Simulation summary

[DFT (r2SCAN)] SrMgPt₂Sn (I4̄m2) (remark: metallic, and in good metals electrons carry most of the heat): electronic heat conductivity λ_e at 300 K by the Wiedemann–Franz–Lorenz law = 51 W/mK, B/G ratio = 3.36, longitudinal elastic wave velocity (v_l) = 3.70 km/s, shear sound velocity = 1.71 km/s, Debye velocity = 1.93 km/s, Debye temperature θ_D = 204 K, minimum lattice thermal conductivity κ_min = 0.50 W/mK
[DFT (r2SCAN)] Hf₃Si (I4/mmm) (remark: metallic, and in good metals electrons carry most of the heat): carrier thermal conductivity LσT at 300 K calculated with PBEsol = 16 W/mK, B/G ratio = 2.38, longitudinal elastic wave velocity (v_l) = 4.00 km/s, shear sound velocity = 2.08 km/s, Debye velocity = 2.32 km/s, Debye temperature θ_D = 257 K, minimum lattice thermal conductivity κ_min = 0.62 W/mK